First-principles data

Calculations on the (111) surface of bismuth bromide (BiBr3) [No. 12] with r2SCAN+D4 yield a surface formation energy of 0.17 J/m2. Experiment gives Cu2MnIn (Fm-3m) a saturation magnetisation of 0.77 T (0 K). With DFT (r2SCAN), we obtain for Cu2MnIn [No. 225] a maximum local magnetic moment of 3.98 μB, a μ_0M_s of 0.80 T, an absolute DOS spin polarization at EF of 23 % and an energy of the lowest non-ferromagnetic order relative to the ferromagnetic state of 54 meV per magnetic atom. With r2SCAN+rVV10, we obtain for cesium tetrabromopalladate(II) (Cs2PdBr4) [No. 139] a cell volume per atom of 40.8 Å³ per atom. Calculations on CsSrPd3Sb3 [C2/m] with DFT (r2SCAN) yield a density of 6.95 g/cm³, a decomposition energy ΔEd (compound minus competing phases) of 37 meV per atom, a cohesive energy per atom of 3.51 eV/atom and a DOS at the Fermi level of 0.52 per eV per atom. Calculations on DyRhBi [No. 189] with DFT (r2SCAN) (remark: 4f moments left out) yield a net magnetization of 0.00 μB/atom. With DFT (r2SCAN), we obtain for Ti2InB2 [No. 187] a cell volume per atom of 12.9 Å³ per atom. Measurements on WB (Cmcm) find a density of 16 g/cm³ (β). Calculations on beta-tungsten monoboride with DFT (r2SCAN) yield a density of 15.57 g/cm³, a decomposition energy ΔEd (compound minus competing phases) of 14 meV per atom and a DOS at the Fermi level of 0.37 per eV per atom. With DFT (r2SCAN), we obtain for Ba2MoO5 [No. 62] a formation enthalpy of -2.82 eV/atom.